Calculated properties

RPBE//rev-vdW-DF2 run on SiC_ad → Cad + Si_ad on Al/Sc-terminated Al3Sc(111) (remark: not checked against measurements; an adsorbed atom has sunk below the surface) finished: reaction energy (each species adsorbed separately) = -0.71 eV
ωB97M-V//r2SCAN+rVV10 run on amorphous Si3N4, surface groups: 4.3 NH2/nm² + 4.3 NH/nm², reaction BuCCH → C6H10* (in which the surface's Si-N bond parts; BuCCH = 1-hexyne), 1.16 nm² cell (remark: not checked against measurements; its edge-sharing tetrahedra may be unusually reactive; one patch of a glass that a learned potential made; the slab has a lower form) finished: reaction energy (from the separated reactants to the adsorbed products) = -1.61 eV